Simulation summary

| compound | symmetry | system | theory | result |
|---|---|---|---|---|
| cubic Ba2GaTaO6 | Fm-3m | K substituting for Ba | the study of a defect (r2SCAN, against HSE06's band edges, with one trapped carrier's self-interaction removed) | defect formation energy for a midgap Fermi level, minimized over the allowed atomic chemical potentials -0.36 eV |
| hexagonal LiVSi2N4 | P6_3/mmc | - | r2SCAN+rVV10 | total magnetic moment per atom 0.0 μB/atom |